compound & space group & case & functional & remark & result \\
\hline
isolated system of one neutral beryllium atom and one neutral lutetium atom & - & lowest electronic state found, unrestricted calculation & scalar-relativistic r2SCAN & spin-contaminated, so the true ground state's may differ & number of unpaired electrons (n$_α$ − n$_β$) at r = 2.4 Å 1 \\
PtSi (platinum monosilicide) & Pnma & freestanding 0.84 nm (100) film, 12-atomic-layer slab, both surfaces Si-terminated, unrelaxed spacing of 0.96 Å to the subsurface Pt layer, T = 300 K, transport along [001] & r2SCAN meta-GGA & not checked against measurements & width-normalised ballistic conductance for a chemical potential shift of -0.2 eV 3.89 G₀/nm; width-normalised ballistic conductance for a chemical potential shift of -0.1 eV 3.90 G₀/nm; width-normalised ballistic conductance for a chemical potential shift of +0.1 eV 3.74 G₀/nm; width-normalised ballistic conductance for a chemical potential shift of +0.2 eV 4.73 G₀/nm \\